First-principles data

formula  space group  method  atomic volume [Å³/atom]
sodium trisulfide  Cmc21, #36  PET-OMat-S+D3(BJ) (machine-learned potential)  20.2